Computed values

formula & space group & method & remark & ionisation energy by HSE06 [eV] & electron affinity by HSE06 [eV] \\
\hline
(0001) NdCsTe$_{2}$ surface & P6$_{3}$/mmc & HSE06, as a correction to r²SCAN+rVV10 & about 2.3 eV more on a face of like energy; 4f levels left out & 2.10 & 0.23 \\